- free-standing HfO2 slab (parent phase: polar orthorhombic Pca21, orientation: (111), cation layers: 3), polar axis ∥ c, H2O adsorbed on both sides (4 per side per 45 Å² cell), the positive side losing 1 H⁺ per cell to the negative side: HSE06 on r2SCAN+rVV10 geometries (remark: not checked against measurements; some molecules are loosely bound and turn easily; sensitive to the arrangement of H) E_vac(P+ face) − E_vac(P− face) 0.92 eV, ionization potential change ΔI compared with the bare slab (bulk valence band top to vacuum level, both faces averaged) -1.63 eV
- free-standing Hf0.5Zr0.5O2 slab (parent phase: polar orthorhombic Pca21, orientation: (101), cation layers: 8), polar axis c, Hf and Zr in alternate planes, at -1.5% biaxial strain, with 1 × (OH⁻ added on the positive face and H⁺ added on the negative face) per 36 Å² cell: r2SCAN on r2SCAN+rVV10 geometries (remark: not checked against measurements; sensitive to the arrangement of H) E_vac(P+ face) − E_vac(P− face) 0.04 eV
- a free-standing (001) film of 2 cation layers cut from polar orthorhombic (Pca21) ZrO2, polar axis c, with 1 × (OH⁻ added on the positive face and H⁺ added on the negative face) per 27 Å² cell: PBEsol on r2SCAN+rVV10 geometries (remark: not checked against measurements; it may have no barrier to the lower form; sensitive to the arrangement of H; only metastable) E_vac(P+ face) − E_vac(P− face) 0.32 eV